First-principles data

Crystal & Symmetry & System & experimental value & Method & Remark & Result \\
\hline
YAlO$_3$ perovskite & - & +1% (001) biaxial strain, out-of-plane dimension fixed & - & r²SCAN & - & hole mass (harmonic mean over directions) 1.188 m_e; energy relative to the unstrained cell 2.685 meV/atom; mean in-plane stress, positive in tension 4.601 GPa \\
CrFe4Rh & F-43m & - & - & r²SCAN & doubtful & Poisson's ratio (Hill average) 0.299; longitudinal speed of sound in a polycrystal 6.040 km/s; transverse speed of sound in a polycrystal 3.233 km/s; elastic Debye temperature 457.1 K \\
Li2InGaSe2Te2 & P1 & - & - & r²SCAN & - & electron effective mass 0.18 m_e \\
trigonal TeAsCl & P3m1 & - & - & r²SCAN+D3(BJ) & - & hole mass (harmonic mean over directions) 0.833 m_e \\
NbNi2 & Immm & - & - & r²SCAN & - & longest distance from Ni to its first shell of neighbours 2.755 Å \\
rhombohedral AuAgO$_2$ & R-3m & at the lattice parameters of ScAgO$_2$ & - & r²SCAN & - & density of states within about 0.2 eV of the Fermi level 0.743 states/eV per atom; mean Fermi velocity 2.304 10⁵ m/s \\
monoclinic K$_2$Ag$_3$Br$_5$ & C2/m & - & - & r²SCAN & - & density 4.558 g/cm³; mean distance to the nearest neighbour 2.880 Å; lattice constant a 14.83 Å; lattice constant b 4.359 Å; lattice constant c 10.74 Å; β of the conventional cell 122.7 ° \\
Ti5CoZn4 & P4/mmm & - & - & PBEsol & - & density of states within about 0.2 eV of the Fermi level 0.682 states/eV per atom; shear modulus (Hill average) 28.94 GPa; Young's modulus (Hill average) 81.13 GPa; elastic constant C11 169.6 GPa; elastic constant C12 121.0 GPa; elastic constant C13 128.4 GPa \\
rhombohedral Fe$_5$Co$_2$Pt & R3m & (0001)-plane biaxial strain: +1.5% & - & PBEsol & - & density of states within about 0.2 eV of the Fermi level 0.922 states/eV per atom; spin polarisation near the Fermi level -63.26 %; largest spin moment on one atom 2.758 μB; energy relative to the unstrained cell 7.075 meV/atom; mean in-plane stress, positive in tension 6.247 GPa \\
tetragonal HfPd$_2$In & P4/mmm & (001)-plane biaxial strain: +1.6% & - & optB88-vdW & - & lowest optical phonon at the zone centre (negative if imaginary) 81.89 cm⁻¹ \\
monoclinic ordered Sn$_{0.25}$Ge$_{0.75}$Se$_{0.75}$Te$_{0.25}$ & Pm & +2.4% (001) biaxial strain, out-of-plane dimension fixed & - & PBE0@PBE & - & calculated smallest direct gap 1.810 eV \\
monoclinic Se & C2/c & - & Se (trigonal, P3121): hole mass = 1.4 m_e (density-of-states) & PBEsol+D3 & - & hole mass (harmonic mean over directions) 0.458 m_e \\
Co5Cu & P2/m & +3% biaxial strain in the (010) plane & - & PET-OMat-S (machine-learned potential) & - & energy relative to the unstrained cell 20.44 meV/atom; mean in-plane stress, positive in tension 9.557 GPa \\
BaGaBO4 & Pnma & on the lattice of PbGaBO4 & - & TASK & - & electron effective mass 0.67 m_e \\
tetragonal Sr$_3$Sc$_2$O$_7$ & I4/mmm & (001)-plane biaxial strain: +0.75% & - & PBEsol & - & density of states within about 0.4 eV of the Fermi level 0.902 states/eV per atom; energy relative to the unstrained cell 1.049 meV/atom; mean in-plane stress, positive in tension 1.733 GPa \\
triclinic Sc$_2$Al$_3$SiGe & P-1 & (001)-plane biaxial strain: +1.5% & - & HSE03 & - & density of states within about 0.4 eV of the Fermi level 0.268 states/eV per atom \\